{"formula": "Ba2TmCu3O6", "sg": "P4/mmm", "xc": "r²SCAN", "linear strain along a (%) per 1% increase in volume": 0.17, "% change in c per 1% change in cell volume": 0.66}